First-principles data

Calculations on SrMgC2O6 (R-3) (+2% biaxial strain in the (0001) plane, other dimensions held) with r2SCAN yield a static permittivity of 9.1.